Calculated properties

Calculations on NaScMn$_{4}$As$_{4}$ (sodium scandium manganese arsenide) (C2/m) with PBEsol yield a shortest distance from As to its first shell of neighbours of 2.336 Å and a longest distance from As to its first shell of neighbours of 3.005 Å. With PBEsol, we obtain for Co$_{6}$Ge$_{2}$Si (P$\bar{6}$) (using the Pt$_{6}$Ge$_{2}$Si cell parameters) a mean distance to the nearest neighbour of 2.414 Å and a mean distance from the Co site to its first shell of neighbours of 2.729 Å. With r2SCAN, we obtain for trigonal magnesium antimonide (ε$_{biax}$ = -0.75% in the (0001) plane) a lowest optical phonon at the zone centre (negative if imaginary) of 78.99 cm⁻¹. With PBEsol, we obtain for BaLaBiCl8 (C2) (+2% uniaxial strain along [010]) a longest distance from La to its first shell of neighbours of 2.917 Å and a mean transverse strain of -0.555 %. Calculations on ZrGeSi (P2) (pressure: 8 GPa) with r2SCAN yield a computed band gap of 0.0 eV. With PBE, we obtain for Pd$_{3}$Ta intermetallic (I4/mmm) (using the Pd$_{3}$Cu cell parameters) a density of states within about 0.2 eV of the Fermi level of 0.329 states/eV per atom and a mean Fermi velocity of 5.651 10⁵ m/s. With PET-OMat-S (machine-learned potential), we obtain for La$_{2}$ScTiO$_{6}$ (lanthanum scandium titanium oxide) (P4/mmm) a volume of 13 Å³/atom. With PBE+U, we obtain for GdMo$_{2}$Co$_{10}$ intermetallic (Immm) a formation energy of 0.0 eV/atom. With rev-vdW-DF2, we obtain for HfGe$_{3}$O$_{8}$ (C2/m) a hole mass (harmonic mean over directions) of 1.581 m_e. With PBEsol, we obtain for Al$_{2}$B$_{3}$N$_{5}$ (R3m) a formation energy of -1.1 eV/atom. Calculations on a freestanding sheet of AlBAs$_{2}$ with HSE06 yield a computed band gap of 2.2 eV. With r2SCAN, we obtain for hcp cadmium (ε$_{biax}$ = -4.5% in the (10$\bar{1}$0) plane) (remark: doubtful) a density of states within about 0.2 eV of the Fermi level of 0.324 states/eV per atom, a mean Fermi velocity of 12.74 10⁵ m/s, an energy relative to the unstrained cell of 22.89 meV/atom and a mean in-plane stress, positive in tension of -2.381 GPa.